Compound; Symmetry; Case; Functional; Remark; Bulk modulus B [GPa]
FeIr2Ga3; P4/mmm, No. 123; -; hybrid DFT (HSE06); -; 237
HfTi2N; Cmmm, No. 65; -; DFT-PBEsol; -; 157
Au2Ag3; I4/mmm, No. 139; -; SevenNet-l3i5 (machine-learned potential); -; 113
BaScAuTe3; Cmcm; -; DFT-PBEsol; -; 44
TiNi5; P63/mmc, No. 194; -; MEAM (force field); -; 163
KAlBiH; P3m1, No. 156; -; PET-OMat-S (machine-learned potential); -; 20
TiCoNi2; P4/mmm; on the lattice of TiNi2Pd; DFT-PBEsol; -; 131
VFeCoNi; Pmmm, No. 47; -; MACE-MPA-0 (machine-learned potential); -; 213
Pd4Ag2Au3; Immm, No. 71; -; PET-MAD-S 1.6 (machine-learned potential); -; 128
Ta2RuCo; P4/mmm; -; SevenNet-l3i5 (machine-learned potential); -; 254
V4C2AsSe; P-6m2, No. 187; -; MACE-MPA-0 (machine-learned potential); -; 158
CsKGe2Sb2; P3m1, No. 156; -; PET-OMat-S (machine-learned potential); -; 23
Ta4Mo3; P6/mmm; -; PET-MAD-S 1.6 (machine-learned potential); -; 213
Zn3TlFeO6; R3m, No. 160; -; PET-OMat-S (machine-learned potential); -; 131
Sr2Ni3ZnGa4; P-4m2; -; DFT (r2SCAN); -; 80
Nb2Rh2TlSb; I-42d, No. 122; -; DFT-PBEsol; -; 169
YTaN2O; P21/c, No. 14; -; MACE-MPA-0 (machine-learned potential); -; 179
TaMo15; Pm-3m, No. 221; -; hybrid DFT (HSE06); -; 286
Eu3ScPt4; P4/mmm, No. 123; -; DFT-PBEsol; -; 99
SrPdIrAl5; Imm2; -; DFT (r2SCAN); -; 79
In2AlNAs2; P-3m1, No. 164; -; PET-OMAD-S (machine-learned potential); -; 91
TaRh2Al5; I4/mmm, No. 139; at 6 GPa; hybrid DFT (HSE06); -; 188
BaCa2Al; Cmcm, No. 63; -; MACE-MPA-0 (machine-learned potential); doubtful: it relaxed to a cell whose proportions differ from the given one's by over 8%; 18
ZrSO; Pnma, No. 62; -; rVV10; -; 104